{"compound": "strontium cobalt arsenide SrCo2As2", "space_group": "I4/mmm", "system": "(101) facet, 7.5 Å thick film", "method": "r2SCAN", "remark": "doubtful", "workfunction [eV]": 3.93}
{"compound": "PtCuSn2", "system": "(10-10) film, about 11 Å thick", "method": "LDA", "workfunction [eV]": 4.62}
{"compound": "titanium vanadium carbide Ti5VC6", "space_group": "C2/m", "system": "(010) facet, 4.5 Å thick film", "method": "PBEsol", "workfunction [eV]": 3.90}
{"compound": "Ta4N5", "space_group": "I4/m", "system": "(001) surface, 4.3 Å film", "method": "PBEsol", "workfunction [eV]": 3.10}
{"compound": "NbCd3 intermetallic", "system": "(111)-oriented film, ≈12 Å thick, Cd → Ag substitution at the outermost Cd sites", "method": "PBE", "workfunction [eV]": 4.16}
{"compound": "cobalt nickel silicide CoNi2Si6", "space_group": "Immm", "system": "(100) facet, 5.7 Å thick film", "method": "r2SCAN", "workfunction [eV]": 4.99}
{"compound": "Ti2Cu intermetallic", "space_group": "I4/mmm", "system": "(001) facet, 10.6 Å thick film", "method": "PBEsol", "workfunction [eV]": 4.07}
{"compound": "PtNiGeSi", "system": "(110)-oriented film, ~7 Å thick ({110} of the parent tetragonal lattice), outermost Ge replaced by V", "method": "PBEsol", "workfunction [eV]": 4.85}
{"compound": "PdCo2 intermetallic", "space_group": "P-3m1", "system": "(10-10) facet, 9.1 Å thick film", "method": "PBE", "workfunction [eV]": 4.65}
{"compound": "Co2FeAl", "space_group": "P4/mmm", "system": "(110) surface, 6.1 Å film", "method": "PBEsol", "workfunction [eV]": 4.66}
{"compound": "Co3Se4", "space_group": "C2/m", "system": "(001) surface, 5.3 Å film", "method": "LDA", "workfunction [eV]": 5.20}
{"compound": "hafnium niobium carbide HfNbC2", "space_group": "P-6m2", "system": "(11-20) facet, 6.4 Å thick film", "method": "r2SCAN", "workfunction [eV]": 3.66}